MnTl2LiBr6 (P2_1/c) | r2SCAN+U+rVV10 | ⟨q_Bader⟩(Li) 0.91 e | ⟨q_Bader⟩(Tl) 0.72 e | ⟨q_Bader⟩(Mn) 1.43 e | ⟨q_Bader⟩(Br) -0.63 e
Zn13Rb (Fm-3c) | r2SCAN | 3d-projected local density of states at the Fermi level per eV per zinc atom 0.002
SnGa4In3Ba2 (P-4m2) | r2SCAN | bandwidth of hyperbolic dispersion 0.00 eV | average interband ε₂ between 800 and 2500 nm 31
Rh2Y2Ge (C2/c) | r2SCAN | occupation n_4p per Ge atom 2.9 | germanium 4p band centre (filled states only, Fermi level at zero) -3.40 eV